Calculations on Ca replacing Al neighboring Si replacing Al in sapphire (Al<sub>2</sub>O<sub>3</sub>) (charge +1, spin 1/2, about C1 symmetry, nucleus: Al with 6 O at 1.85 to 1.99 Å, 1.87 Å from the atom with the most spin) with DD-PBE0 on HSE06 geometries yield a ²⁷Al quadrupolar coupling constant of -1.36 MHz and an atomic spin population (Voronoi partitioning) of -0.005 electrons. Calculations on Y replacing Al neighboring a native N interstitial in wurtzite AlN [P6<sub>3</sub>mc] (charge 0, spin 1/2, about Cs symmetry, nucleus: Al with 4 N at 1.79 to 1.88 Å, 1.79 Å from the atom with the most spin, mean of 2 alike) with HSE06 yield a ²⁷Al quadrupolar coupling constant of 5.43 MHz, an EFG asymmetry parameter η of 0.79, an atomic spin population (Voronoi partitioning) of 0.020 electrons, a site-projected net spin of s character (PAW sphere) of 0.004 electrons, a p contribution to the site's PAW-sphere spin magnetisation of 0.011 electrons and a d-orbital spin population in the atom's PAW sphere of 0.008 electrons.